DFT results

According to DFT (r2SCAN), the (321) face of Nb₃Si in No. 82 has a surface energy of 2.44 J/m².
According to r2SCAN+rVV10, the (102) face of ScSbTe₃ in No. 62 (remark: may be polar) has a surface energy of 0.31 J/m².
According to DFT (r2SCAN), the (101̄2) face of ferroelectric BaAl₂O₄ has a surface energy of 1.52 J/m².
At the DFT (r2SCAN) level, the (100) face of Cu₂ZnSiSe₂S₂ in No. 1 shows a surface energy of 0.45 J/m².
At the DFT (r2SCAN) level, the (211) face of FePd₈ in No. 139 shows a surface energy of 1.79 J/m².
According to DFT (r2SCAN), the (100) surface of PbO2 in Pnma has a surface energy of 0.64 J/m².
At the DFT (r2SCAN) level, the (111) surface of Li2La2Si3 in Cmcm shows a surface energy of 1.07 J/m².
According to DFT (r2SCAN), the (021) face of Fe₅Pt in No. 65 has a surface energy of 2.40 J/m².
According to r2SCAN+rVV10, the (001) face of La₂InTe in No. 123 has a surface energy of 0.75 J/m².
At the DFT (r2SCAN) level, the (021) face of Zr₃CdO in No. 63 shows a surface energy of 1.58 J/m².
According to r2SCAN+rVV10, the (201) face of Tl₂B₁₂H₁₂ in No. 202 has a surface energy of 0.21 J/m².
According to r2SCAN+rVV10, the (113) face of Ti₂AlGe₃ in No. 38 has a surface energy of 1.60 J/m².